Q: What does DFT (PBEsol) give for 9R Li (11-20) (R-3m, rhombohedral) (6.1 Å slab)?
A: The surface energy is 0.50 J/m2.

Q: What does WC give for the (0 0 1) surface of CsSrBr3 (cesium strontium bromide) (Pnma, orthorhombic) (4.0 Å slab) (remark: doubtful: it includes the strain energy of another functional's geometry)?
A: The surface energy is 0.26 J/m2.

Q: What does PET-OMat-S (machine-learned potential) give for Hg2PBr (11-20) (R3m, rhombohedral) (6.5 Å slab)?
A: The surface energy is 0.04 J/m2.

Task: estimate the PET-OMat-S (machine-learned potential) result for the (100) surface of PtPdSn8 (C222) (13.1 Å film).
Answer: surface energy 0.63 J/m2

Q: What does DFT (PBE) give for Ge2SiC (11-20) (P3m1, trigonal) (7.1 Å slab) (remark: doubtful: it includes the strain energy of another functional's geometry)?
A: The surface energy is 0.45 J/m2.

Q: What does DFT (PBE) give for the (100) surface of theta-Al2O3 (C2/m) (5.8 Å film)?
A: The surface energy is 0.57 J/m2.
In the lab, Al2O3 (phase not stated) shows a mean surface energy of 0.905 J/m² (face).

Q: What does DFT (PBE) give for intermetallic Au2CuSn3 (11-20) (R-3c, rhombohedral) (3.7 Å slab) (remark: doubtful: it includes the strain energy of another functional's geometry)?
A: The surface energy is 0.64 J/m2.

Q: What does MACE-MPA-0 (machine-learned potential) give for the (11-20) surface of GaAlO3 (R3m) (6.2 Å film)?
A: The surface energy is 1.23 J/m2.

Task: estimate the DFT (PBE) result for the (0 1 0) surface of TaWSi4 (tantalum tungsten silicide) (Cmmm, orthorhombic) (12.0 Å slab) (remark: doubtful: it includes the strain energy of another functional's geometry).
Answer: surface energy 2.26 J/m2

Q: What does DFT-LDA give for the (110) surface of HfZr2CN2 (I4mm) (4.6 Å film) (remark: doubtful: it includes the strain energy of another functional's geometry)?
A: The surface energy is 2.09 J/m2.

Q: What does PET-MAD-S 1.6 (machine-learned potential) give for the (110) surface of LiRhAl2 (Fm-3m) (8.5 Å film)?
A: The surface energy is 1.38 J/m2.

Task: estimate the LAK result for trigonal Te (0001) (P3221, trigonal) (13.9 Å slab) (remark: doubtful: it includes the strain energy of another functional's geometry).
Answer: surface energy 0.52 J/m2

Q: What does r2SCAN meta-GGA give for the (010) surface of MgZn2O3 (Imm2) (19.6 Å film)?
A: The surface energy is 1.17 J/m2.

Task: estimate the r2SCAN+D3(BJ) result for zinc-blende InN (1 1 0) (8.8 Å slab) (remark: doubtful: it includes the strain energy of another functional's geometry).
Answer: surface energy 1.73 J/m2

Q: What does DFT (PBE) give for ordered PbS0.5Se0.5 (11-20) (P3m1, trigonal) (5.0 Å slab)?
A: The surface energy is 0.15 J/m2.

Q: What does DFT (PBEsol) give for the (100) surface of W3Mo2 (C2/m) (19.5 Å film) (remark: doubtful: it includes the strain energy of another functional's geometry)?
A: The surface energy is 3.74 J/m2.